monoclinic Au₈Ni₄Ca [C2/m] / PBEsol / near-Fermi-level density of states (DOS, window half-width ≈ 0.4 eV): 0.758 states/eV per atom
trigonal ZnRhTi [P3̄m1], (112̄0) slab, film 4.3 angstroms in thickness / r2SCAN / mean NN distance: 2.417 Å / slab thickness between the outermost nuclei: 2.272 Å / min. internuclear distance: 2.312 Å
orthorhombic ZnAu₄Sr₂Si₃ [C222], aluminum-for-silicon substitution (AlSi) (5-fold site), site fraction 1/9 / SevenNet-l3i5 (machine-learned potential) / substitutional energy: -0.34 eV
orthorhombic TiSi₂C₃ [Imm2] / PBEsol / bulk modulus: 200 GPa
orthorhombic AlRhHf [Pnma], (001) slab, film 11.2 angstroms in thickness / PBEsol / near-Fermi-level density of states (DOS, window half-width ≈ 0.2 eV): 0.585 states/eV per atom
In3AlAs4 [Pm], neutral Al vacancy (site 1 of 2), 32-atom cell / WC / calculated gap between the highest occupied and lowest unoccupied levels: 0.000 eV
monoclinic VRbCl₆ [C2/m], (010) slab, film 17.2 angstroms in thickness / TM / calculated band gap E_g: 0.95 eV
cubic Ga₇Hf [Fm3̄m], lead-for-gallium substitution (PbGa) (next to 12 Ga), site fraction 1/28 / LDA / near-Fermi-level density of states (DOS, window half-width ≈ 0.4 eV): 0.463 states/eV per atom